We ran HSE06 on In$_3$Ga$_2$B$_2$N$_7$ (#160) and found that its calculated E$_{gap}$ is 1.01 eV.

We ran HSE06 on CaMgPt2Al (I-4m2) and found that its mean density of states in a window of roughly ±0.2 eV centred on E$_F$ is 0.348 states/eV per atom.

We ran r2SCAN on TaRh$_2$Cu intermetallic (#47) and found that its lowest Γ-point phonon frequency excluding acoustic modes (imaginary reported as negative) is 115.4 1/cm.

We ran HSE06 on B$_4$AsP$_3$ (#8) and found that its calculated E$_{gap}$ is 1.67 eV.